Simulation summary

We ran AM05 on Zr substituting for Hf in HfFe4Al in F-43m (1 in 4) and found that its density of states within about 0.4 eV of the Fermi level is 0.817 states/eV per atom, its spin polarisation near the Fermi level is -0.66 %, its net spin moment of the cell is 24.63 μB and its largest spin moment on one atom is 1.697 μB.
We ran HSE06+D3(BJ) on In$_4$SSe$_2$Te$_3$ in Cm and found that its density of states within about 0.4 eV of the Fermi level is 0.061 states/eV per atom.